DFT results

Ru(tmm)(CO)3 adsorbed on Ru(10-15) precovered with 2.4 tmm per nm², 1.69 nm² cell, tmm: trimethylenemethane; optB88-vdW//rev-vdW-DF2 (remark: the same calculation in rev-vdW-DF2 missed its lab check on clean surfaces; a ligand is bound by another atom than usual; it may split as it lands); adsorption energy penalty vs. the clean surface (positive = weaker binding): 1.64 eV
acac adsorbed on Al-terminated RuAl(100) precovered with 7.4 Al per nm², 1.61 nm² cell, acac: acetylacetonate; rev-vdW-DF2 (remark: this method missed its lab check on clean surfaces; the clean surface's cell may differ in width); adsorption energy penalty vs. the clean surface (positive = weaker binding): -0.39 eV
atomic H adsorbed on Si-terminated CoSi₂(111) precovered with 6.1 H per nm², surface cell area 1.49 nm²; r²SCAN+rVV10//rev-vdW-DF2 (remark: the same calculation in rev-vdW-DF2 missed its lab check on clean surfaces; the clean surface's cell may differ in width); adsorption energy penalty vs. the clean surface (positive = weaker binding): 0.18 eV
Cu(hfac)(cod) adsorbed on Al-terminated θ-CuAl2(001) precovered with 3.8 C2H5 per nm², 1.83 nm² cell, cod: 1,5-cyclooctadiene, hfac: hexafluoroacetylacetonate; rev-vdW-DF2 (remark: this method missed its lab check on clean surfaces; the layer rearranges into a higher form than its reference, and a lower one may exist; an adsorbed state may be short-lived; it may split as it lands; a bond is so stretched that an adsorbate may be little more than its pieces; the clean surface was searched harder than the layer; it binds differently on the clean surface); adsorption energy penalty vs. the clean surface (positive = weaker binding): 0.82 eV
SiH₃CH₃_ad on the mixed Co–Si termination of CoSi(100) already covered by Si adatoms at an areal density of 13.7 nm⁻², surface cell area 1.17 nm²; r²SCAN+rVV10//rev-vdW-DF2 (remark: the same calculation in rev-vdW-DF2 missed its lab check on clean surfaces; it may split as it lands; the slab's lower magnetic state isn't used; it binds differently on the clean surface); adsorption energy penalty vs. the clean surface (positive = weaker binding): 1.15 eV
SiH₂I₂ on NbSi₂(101̄2) with Si termination and an F precoverage of 16.3 per nm², surface cell area 1.53 nm²; r²SCAN+rVV10//rev-vdW-DF2 (remark: the same calculation in rev-vdW-DF2 missed its lab check on clean surfaces; the surface itself rearranges; it may split as it lands; an adsorbate has partly split; an adsorbed state may be short-lived; the layer has a lower arrangement that the search missed; may include a further rebuilding of the surface; it binds differently on the clean surface); adsorption energy penalty vs. the clean surface (positive = weaker binding): 1.15 eV
TiBr4 adsorbed on Al-terminated γ-TiAl(110) precovered with 7.3 Br per nm², 1.37 nm² cell; r²SCAN+rVV10//rev-vdW-DF2 (remark: the same calculation in rev-vdW-DF2 missed its lab check on clean surfaces; the surface itself rearranges; an adsorbed state may be short-lived; the layer has a lower arrangement that the search missed; may include a further rebuilding of the surface; the slab's lower magnetic state isn't used; it binds differently on the clean surface); adsorption energy penalty vs. the clean surface (positive = weaker binding): 2.01 eV
Ir(Me-amd)(CO)2 adsorbed on Ir(111) precovered with 11.2 Al per nm², 1.61 nm² cell, Me-amd: N,N'-dimethylacetamidinate; RPBE//rev-vdW-DF2 (remark: the same calculation in rev-vdW-DF2 missed its lab check on clean surfaces; the surface itself rearranges; an adsorbed state may be short-lived; the search may have missed a lower arrangement of the layer; it binds differently on the clean surface); adsorption energy penalty vs. the clean surface (positive = weaker binding): -0.57 eV
MoO₂Br₂ on O-precovered Mo(321) (10.8 O/nm²), surface cell area 1.11 nm²; rev-vdW-DF2 (remark: this method missed its lab check on clean surfaces; the layer rearranges into a higher form than its reference, and a lower one may exist; an adsorbed state may be short-lived; it may split as it lands); adsorption energy penalty vs. the clean surface (positive = weaker binding): 3.06 eV
SiCl₄ on the Si-terminated (111) facet of TiSi₂ (C54 structure) after preadsorption of 1.7 C₆H₆ per nm², surface cell area 1.82 nm²; optB88-vdW//rev-vdW-DF2 (remark: the same calculation in rev-vdW-DF2 missed its lab check on clean surfaces; the clean surface's cell may differ in width); adsorption energy penalty vs. the clean surface (positive = weaker binding): -0.20 eV
SiCl4 adsorbed on Si-terminated tetragonal MoSi2(112) precovered with 3.6 (Cp) per nm², surface cell area 1.65 nm²; RPBE//rev-vdW-DF2 (remark: the same calculation in rev-vdW-DF2 missed its lab check on clean surfaces; the search may have missed a lower arrangement of the layer; the clean surface's cell may differ in width); adsorption energy penalty vs. the clean surface (positive = weaker binding): 0.02 eV
CO-precovered Rh(211) (7.3 CO per nm²) with adsorbed Rh(CH₂CHCH₂)₃, surface cell area 1.78 nm²; optB88-vdW//rev-vdW-DF2 (remark: the same calculation in rev-vdW-DF2 missed its lab check on clean surfaces; an adsorbed state may be short-lived; it may split as it lands; it binds differently on the clean surface); adsorption energy penalty vs. the clean surface (positive = weaker binding): 1.66 eV
Ni(dmap)2 adsorbed on Ni/Si-terminated NiSi(111) precovered with 3.9 I per nm², 1.54 nm² cell, dmap: 1-dimethylamino-2-propoxide; RPBE//rev-vdW-DF2 (remark: the same calculation in rev-vdW-DF2 missed its lab check on clean surfaces; an adsorbed state may be short-lived); adsorption energy penalty vs. the clean surface (positive = weaker binding): 1.69 eV
TiCl4 adsorbed on Al-terminated Al3Ti(110) precovered with 17.1 H per nm², 1.4 nm² cell; rev-vdW-DF2 (remark: this method missed its lab check on clean surfaces; an adsorbed state may be short-lived; the search may have missed a lower arrangement of the layer; it binds differently on the clean surface); adsorption energy penalty vs. the clean surface (positive = weaker binding): 1.10 eV
SiH3SiHSiH3 adsorbed on Si-terminated MnP-type RhSi(011) (axes b < a < c) precovered with 4.4 CH2CHCH2 per nm², surface cell area 1.58 nm²; optB88-vdW//rev-vdW-DF2 (remark: the same calculation in rev-vdW-DF2 missed its lab check on clean surfaces; the layer rearranges into a higher form than its reference, and a lower one may exist; a pose with a barely broken bond is lower; an adsorbed state may be short-lived; an adsorbate has partly split); adsorption energy penalty vs. the clean surface (positive = weaker binding): 1.76 eV
SiH₃SiH₂ on TaSi₂(101̄2) with Si termination and an I precoverage of 6.5 per nm², surface cell area 1.53 nm²; RPBE//rev-vdW-DF2 (remark: the same calculation in rev-vdW-DF2 missed its lab check on clean surfaces; the surface itself rearranges; an adsorbed state may be short-lived; the search may have missed a lower arrangement of the layer; the clean surface was searched harder than the layer); adsorption energy penalty vs. the clean surface (positive = weaker binding): 2.34 eV
TaF₅ on Al₃Ta(110) with Al termination and an F precoverage of 15.1 per nm², surface cell area 1.4 nm²; r²SCAN+rVV10//rev-vdW-DF2 (remark: the same calculation in rev-vdW-DF2 missed its lab check on clean surfaces; the surface itself rearranges; the layer rearranges into a lower form than its reference; an adsorbed state may be short-lived; the layer has a lower arrangement that the search missed; the search may have missed a lower arrangement of the layer; may include a further rebuilding of the surface; it binds differently on the clean surface); adsorption energy penalty vs. the clean surface (positive = weaker binding): 2.20 eV
atomic H adsorbed on Al/Ni-terminated NiAl(110) precovered with 3.0 (EtCp) per nm², 1.64 nm² cell; r²SCAN+rVV10//rev-vdW-DF2 (remark: the same calculation in rev-vdW-DF2 missed its lab check on clean surfaces; the clean surface's cell may differ in width); adsorption energy penalty vs. the clean surface (positive = weaker binding): -0.02 eV
ScCp2Cl adsorbed on Al/Sc-terminated Al3Sc(111) precovered with 6.9 CH3 per nm², 2.03 nm² cell; r²SCAN+rVV10//rev-vdW-DF2 (remark: the same calculation in rev-vdW-DF2 missed its lab check on clean surfaces; it binds differently on the clean surface); adsorption energy penalty vs. the clean surface (positive = weaker binding): 0.57 eV
H₂* on Si-terminated Mo₃Si(110) precovered with 8.9 Si*/nm², surface cell area 1.35 nm²; RPBE//rev-vdW-DF2 (remark: the same calculation in rev-vdW-DF2 missed its lab check on clean surfaces; it binds differently on the clean surface); adsorption energy penalty vs. the clean surface (positive = weaker binding): 0.18 eV
AlH(CH₃)₂ adsorbed on the CH₂CHCH₂-precovered (3.3 nm⁻²), Al/Co-terminated CoAl(110) surface, surface cell area 0.91 nm²; optB88-vdW//rev-vdW-DF2 (remark: the same calculation in rev-vdW-DF2 missed its lab check on clean surfaces; an adsorbed state may be short-lived; it may split as it lands); adsorption energy penalty vs. the clean surface (positive = weaker binding): 0.15 eV